First-principles data

Compound  Space group  System  Method  Remark  Result
chalcopyrite MgSiP2(110) surface  -  12.2 Å film  DFT-r2SCAN  -  ionization energy 5.64 eV
double perovskite NbYBa2O6(110) surface  -  6.0 Å film  DFT-PBE  -  surface energy 1.12 J/m²
Li2PNbS6  R3  -  DFT-PBE  -  volume 22.3 Å³ per atom
Ruddlesden–Popper Ti2Sr3O7  I4/mmm  titanium-site iron, 1 in 4  DFT-PBEsol  doubtful  largest spin moment on one atom 1.654 μB
Mn2CoNi  P4/mmm  -  DFT-PBEsol  without LO-TO splitting  highest zone-center phonon 300 cm⁻¹
AgCd  Pm-3m  neutral Ag vacancy, 32-atom cell  DFT-r2SCAN  -  density of states within about 0.4 eV of the Fermi level 0.279 states/eV per atom
WGeSi  Cmcm  -  DFT-PBE  -  volume 14.5 Å³ per atom
cadmium zinc oxide (CdZn3O4)  Pm  -  DFT-r2SCAN  -  electron effective mass 0.14 electron masses
Cd3SSe2  Cmc21  -  MACE-MPA-0+D3(BJ) (machine-learned potential)  -  formation energy -0.61 eV per atom
aluminum indium nitride (Al5InN6)  C2/m  -  DFT-PBEsol  -  calculated band gap 3.31 eV
In(0001) surface  P63/mmc  5.4 Å film  rSCAN  -  density of states within about 0.2 eV of the Fermi level 0.623 states/eV per atom
rubidium potassium vanadium fluoride (Rb2KVF6)  Fm-3m  fluorine-site oxygen, 8.33% O  DFT-PBEsol  -  lattice constant a 8.773 Å; mean distance from the doped site to its nearest neighbour 1.644 Å; change in volume per atom -0.431 %